First-principles data

Calculations on C on O's site in monoclinic HfO2 in P21/c (charge +4, on the O site with 3 Hf at 2.04 to 2.14 Å) with r2SCAN meta-GGA (remark: such values missed their lab check) yield an initial-state O 1s core-level shift (CLS, binding-energy scale) from pristine bulk for one atom in the shell 2.9 Å from the defect center, higher in value of the shell's 2 site classes of 0.96 eV, an initial-state shift in O 1s core-electron binding energy (ΔCEBE) from its perfect-crystal value, for a single atom 3.2 Å from the defect center of 0.81 eV, an initial-state shift in O 1s core-electron binding energy (ΔCEBE) from its perfect-crystal value, for a single atom 3.6 Å from the defect center of 0.98 eV, an initial-state shift in O 1s core-electron binding energy (ΔCEBE) from its perfect-crystal value, for a single atom 3.7 Å from the defect center of 0.89 eV, an initial-state shift in O 1s core-electron binding energy (ΔCEBE) from its perfect-crystal value, for a single atom 3.8 Å from the defect center of 0.84 eV and an initial-state shift in O 1s core-electron binding energy (ΔCEBE) from its perfect-crystal value, for a single atom 4.4 Å from the defect center of 1.06 eV.
With r2SCAN meta-GGA, we obtain for Ge_Si–C_O in low quartz (silicon dioxide) (defect charge of -2) (remark: such values missed their lab check) an initial-state O 1s BE shift vs. pristine bulk (one atom at 3.8 Å from the defect center, lower-valued of 2 distinct environments there) of -5.06 eV, an O 1s BE(defective) − BE(pristine), initial state only, 2-atom mean for the higher-valued of 2 kinds of site at 3.8 Å from the defect centre of -1.67 eV, an initial-state shift in O 1s core-electron binding energy (ΔCEBE) from its perfect-crystal value, for a single atom 3.9 Å from the defect center of -1.56 eV and an initial-state shift in O 1s core-electron binding energy (ΔCEBE) from its perfect-crystal value, for a single atom 5.3 Å from the defect center of -1.93 eV.